{"formula": "La3S4", "sg": "Cmmm", "xc": "DFT-r2SCAN", "bulk modulus [GPa]": 55, "measured": "La3S4 (I-43d): bulk modulus = 74 GPa"}
{"formula": "LiCaLuF6", "sg": "P3", "case": "+1.6% [1-100] uniaxial strain", "xc": "DFT-r2SCAN", "calculated smallest direct gap [eV]": 8.649}
{"formula": "BaPbMnO4", "sg": "I4mm", "xc": "PBEsol+U", "net magnetic moment [μB/atom]": 0.00}
{"formula": "In6PSb5", "sg": "Pmm2", "xc": "PET-OMAD-S (machine-learned potential)", "lowest optical phonon at the zone centre (negative if imaginary) [cm⁻¹]": 31.16}
{"formula": "C10H2Cl2O2S2", "sg": "P21/c", "case": "at 4 GPa", "xc": "r2SCAN+D3(BJ)", "calculated smallest direct gap [eV]": 0.467}
{"formula": "Co3N", "sg": "P6322", "case": "+0.8% biaxial strain in the (10-10) plane", "xc": "DFT-PBEsol", "lattice constant c [Å]": 4.308, "density [g/cm³]": 8.515, "mean distance to the nearest neighbour [Å]": 1.848, "shortest distance from N to its first shell of neighbours [Å]": 1.848, "longest distance from N to its first shell of neighbours [Å]": 1.856, "strain normal to the (10-10) plane [%]": -0.751, "measured": "unstrained Co3N (hexagonal close-packed): density = 7.92 g/cm³"}
{"formula": "YAg5", "sg": "C2/m", "case": "on the lattice of ScAg5", "xc": "SevenNet-0 (machine-learned potential)", "shear modulus (Hill average) [GPa]": 24.84, "Young's modulus (Hill average) [GPa]": 69.38, "Poisson's ratio (Hill average)": 0.396, "longitudinal speed of sound in a polycrystal [km/s]": 3.921, "transverse speed of sound in a polycrystal [km/s]": 1.624, "elastic Debye temperature [K]": 207.0}
{"formula": "Sr2CoGe", "sg": "R3m", "case": "fixed Sr2IrGe cell", "xc": "DFT-PBEsol", "density of states within about 0.2 eV of the Fermi level [states/eV per atom]": 1.062, "Poisson's ratio (Hill average)": 0.254}
{"formula": "Cu3NbSe3Te", "sg": "R3m", "xc": "DFT-PBEsol", "bulk modulus [GPa]": 40}
{"formula": "AgCu2Ga5", "sg": "Cm", "xc": "SOGGA", "density of states within about 0.2 eV of the Fermi level [states/eV per atom]": 0.296}
{"formula": "Z phase (NbCrN)", "case": "biaxially strained by +1.6% in the (100) plane", "xc": "SOGGA", "density of states within about 0.2 eV of the Fermi level [states/eV per atom]": 0.369, "energy relative to the unstrained cell [meV/atom]": 9.073, "mean in-plane stress, positive in tension [GPa]": 8.539}
{"formula": "Fe3Ag5CoNi", "sg": "Pm", "xc": "PET-OMat-S (machine-learned potential)", "formation energy [eV/atom]": 0.38}
{"formula": "NiAg2Cu4", "sg": "R3m", "case": "under 15 GPa", "xc": "OFR2", "net magnetic moment [μB/atom]": 0.00}
{"formula": "Al2NP", "sg": "Pmn2_1", "xc": "DFT-HSE06", "volume [Å³/atom]": 14.6}
{"formula": "A15 V3Pt", "sg": "Pm-3n", "case": "-1% biaxial strain in the (001) plane", "xc": "PET-OMat-S (machine-learned potential)", "energy relative to the unstrained cell [meV/atom]": 3.611, "mean in-plane stress, positive in tension [GPa]": -4.229}
{"formula": "Zn2PbSe4", "sg": "I-4", "xc": "MACE-MPA-0 (machine-learned potential)", "lowest optical phonon at the zone centre (negative if imaginary) [cm⁻¹]": 55.61}